Calculated properties

r²SCAN predicts that the (100) surface of CaHfS3 (space group Pnma) (3.5 Å film) has an electron affinity χ of 4.63 eV.
HSE06 predicts that rhombohedral Cs1 S2 Yb1 (11-20) (space group R-3m) (4.0 Å film) has a mean distance to the closest neighbouring atom of 2.814 angstrom, a film thickness measured between the outermost atomic centers of 2.877 angstrom and a shortest interatomic distance of 2.549 angstrom.